DFT results

Q: What does r2SCAN meta-GGA give for Li2Cu(CN)3 (space group R3m, no. 160)?
A: The density is 2.21 g/cm³, the energy above competing phases is 299 meV/atom and the cohesive energy is 5.05 eV/atom.

Q: What does r2SCAN meta-GGA give for MnFeS2 (space group Pccm, no. 49)?
A: The density is 3.54 g/cm³, the energy above competing phases is 95 meV/atom and the cohesive energy is 4.19 eV/atom.

Task: estimate the r2SCAN meta-GGA result for RbZn2(BO3)Cl2 (space group R32).
Answer: density 2.94 g/cm³, energy above competing phases -4 meV/atom and cohesive energy 4.38 eV/atom

Task: estimate the r2SCAN meta-GGA result for SrAu2Si2 (space group I4/mmm, no. 139).
Answer: density 9.00 g/cm³, cohesive energy 4.12 eV/atom and states at Fermi level 0.30 per eV per atom